Calculated properties

| Compound | Symmetry | Case | Theory | Remark | Result |
|---|---|---|---|---|---|
| Ag2MgSnTe4 | I-42m | (101) surface | r²SCAN+rVV10 | - | surface energy σ 0.41 J/m^2 |
| Ti3SnO | Pm-3m | (100) surface | r²SCAN | - | surface energy σ 1.32 J/m^2 |
| Mg4TiN4 | Cmcm | temperature: 900, bands: hse06, carriers: holes, doping: 19 | strained cells' levels (r²SCAN, without spin-orbit coupling) | - | hole deformation potential Ξ_h 3.6 eV |
| CaSi2O5(201) | Pbam | - | r²SCAN | - | surface energy σ 0.75 J/m^2 |
| ZnIn2SnP4 | I-42m | - | r²SCAN+rVV10 | - | calculated minimum direct energy gap 1.10 eV |
| Ba2SrThTe7 | Imm2 | temperature: 300 | Boltzmann equation in the hybrid HSE06 | - | HSE06-BTE ⟨κ_l⟩ at 300 K 0.46 W m⁻¹ K⁻¹; κ_L along the lowest-κ direction at 300 K (HSE06, BTE) 0.40 W m⁻¹ K⁻¹; ratio of κ_L along the most conductive direction to that along the least conductive at 300 K (Boltzmann transport, HSE06) 1.31; HSE06-BTE average phonon linewidth normalized by frequency at 300 K 6.49 %; proportion of lattice thermal conductivity due to interband phonon tunnelling at 300 K (Boltzmann transport, HSE06) 30.25 % |
| Pb3S2Cl2 | C2/m | - | optB86b-vdW | - | net magnetization 0.00 μB per atom |
| AuCdIn | F-43m | - | the Boltzmann equation for a metal (r²SCAN, scaled by Ziman's formula, with PBEsol's spin-orbit correction) | - | electrical resistivity due to phonon scattering at 77 K in the Ziman approximation, using r2SCAN with any correction for spin-orbit interaction 1.40 uOhm cm |
| ZnGeAsP | I2_12_12_1 | - | HSEsol | - | mean atomic volume 20.8 Å3/atom |
| Nb8Os | I4/mmm | - | derived from Eliashberg theory (on r²SCAN's linear response, with PBEsol's spin-orbit correction) | - | thermodynamic critical field μ₀H_c(T = 0 K) 45 mT |
| SrHfGeO5 | C2/c | - | PBE0 | - | calculated E_gap 6.22 eV |
| AsTeS2 | P1 | - | r²SCAN+D4 | without LO-TO splitting | maximum zone-center phonon frequency (no LO-TO splitting) 375 1/cm |